Simulation summary

Crystal; Symmetry; Case; Theory; Result
tetragonal Pb2W4La2SiGeC2; I4mm; -; DFT-r2SCAN; volume 19 Å³/atom
tetragonal GaInCu2Se4; I-42m; lattice fixed to that of Cu2InGaS4; DFT-PBEsol; calculated smallest direct gap 0.261 eV
cubic SnN2; Pa-3; -; DFT-r2SCAN; volume 11 Å³/atom
orthorhombic CdAu2SiS4; Pmn21; -; DFT-r2SCAN; static dielectric constant 12